Calculated properties

* C4H4O2 [P2_1]: r2SCAN+rVV10 splitting of the top two valence bands 0.30 eV
* Pt3IrLa2Ge4 [P-4m2]: r²SCAN modulus of the Ir atomic spin moment with SO coupling 0.12 μ_B, spin contribution to the total magnetic moment with SOC 0.24 μB per formula unit
* AgPtCa4 [P4/mmm]: r²SCAN 400–700 nm absorption cross section per volume of a sphere in water in the small-particle limit 60 μm²/μm³, 700–1350 nm absorption cross section per volume of a sphere in water in the small-particle limit 5.4 μm²/μm³
* Cr2SrK2O8 [R-3m]: HSE06 calculated electronic band gap 4.3 eV
* CuGdSrSe2S [Cmcm]: r²SCAN average Bader volume of Sr 19.2 Å³, average Bader volume of Gd 16.6 Å³, average Bader volume of Cu 14.2 Å³, average Bader volume of Se 32.6 Å³, average Bader volume of S 26.6 Å³
* C16H14N2O4S [P-1]: r2SCAN+rVV10 shifted to the HSE06 gap refractive index n at 4° from [100] (λ = 589 nm) 1.55, refractive index at 589 nm approximately along c* 1.94, refractive index n for 589 nm light polarised nearly perpendicular to (010) 1.97
* Ca3SbTe [Cmce]: r2SCAN+rVV10 shear modulus G 25.4 GPa, elastic modulus 62.4 GPa, Poisson's ratio 0.23, crystal density 3.88 g/cm³, B 37.3 GPa, elastic anisotropy index Aᵁ 0.38
* ordered Sr2.5Ca0.5Ag [Immm]: r²SCAN Fermi-level DOS projected onto Sr 4d orbitals (per eV per Sr atom) 0.72, Fermi-level DOS projected onto Ca 3d orbitals (per eV per Ca atom) 0.58, Fermi-level DOS projected onto Ag 4d orbitals (per eV per Ag atom) 0.020
* C13H9BrN2 [P-1]: r2SCAN+rVV10 hole effective mass at 12° from the b axis 0.64 m_e, mh* (15° from a) 4.0 m_e, hole effective mass at 7 degrees from the direction perpendicular to the ab plane 16 m_e
* La3Rh2PdIn3 [P-62m]: r²SCAN average Bader volume of La 22.3 Å³, average Bader volume of Rh 25.9 Å³, average Bader volume of Pd 22.8 Å³, average Bader volume of In 23.3 Å³
* SrCaMgZn [P4mm]: r²SCAN Fermi-level DOS projected onto Sr 4d orbitals (per eV per Sr atom) 0.92, Fermi-level DOS projected onto Ca 3d orbitals (per eV per Ca atom) 0.74, Fermi-level DOS projected onto Zn 3d orbitals (per eV per Zn atom) 0.006
* C10H22PPt [P-1]: r2SCAN+rVV10 minimum carbon–hydrogen bond distance d_min 1.08 Å, distance between nearest carbon atoms 1.43 Å, minimum carbon–phosphorus bond distance d_min 1.88 Å, minimum platinum–carbon bond distance d_min 2.10 Å
* LaPb2TlSe4 [P2/m]: r2SCAN+rVV10 shifted to the HSE06 gap calculated excess of the optical onset over the energy gap 0.32 eV, energy at which direct absorption first reaches 10 per micrometre 2.28 eV, direct absorption coefficient at 589 nm 6.4 per μm, ideal solar cell efficiency η (thickness L = 0.5 μm, direct absorption) 25.5 %
* Eu3BiHf4O14 [R-3m]: r²SCAN occupation n_5d per Eu atom 1.1, occupied Eu 5d band center relative to the valence band maximum -2.93 eV, occupation n_4f per Eu atom 6.2, occupied Eu 4f band center relative to the valence band maximum -1.00 eV, occupation n_6s per Bi atom 1.8, occupied Bi 6s band center relative to the valence band maximum -7.98 eV
* CoAgCa2N2 [Pmmm]: r²SCAN Vzz at the Ag nucleus -24.0 ×10²¹ V/m², Ag quadrupolar asymmetry parameter ηQ 0.34, Vzz at the Ca nucleus 2.05 ×10²¹ V/m², Ca quadrupolar asymmetry parameter ηQ 0.46, Ca quadrupolar coupling magnitude 2.02 MHz, position of the highest-frequency peak in the calcium NQR spectrum 0.424 MHz
* HgAgBr2Cl [P2_1/m]: r2SCAN+rVV10 density-of-states mass md* for holes 2.6 m_e, effective valence band density of states (300 K) 1e+20 cm^-3, splitting of the top two valence bands 0.17 eV